* Sr4ZrN4 in P-1: r2SCAN+rVV10 rigidity modulus 33 GPa, Young modulus 86 GPa
* ScTi2Al5 in I4/mmm: linear response in PBEsol EPC constant λ 0.26